Computed values

| compound | space group | theory | E_mix (ref. SnHfSSe3 and SnSiSSe3, both P3m1) [meV/atom] |
|---|---|---|---|
| Sn2HfSiS2Se6 | Cm | r2SCAN+D3(BJ) | 37.28 |